Calculated properties

## tetragonal CsCdBr2Cl (P4/mmm)
PBEsol results
remark: doubtful: the cell and its end members may not have kept one structure
mixing energy relative to CsCdCl3 and CsCdBr3 in the Pm-3m structure: 4.306 meV/atom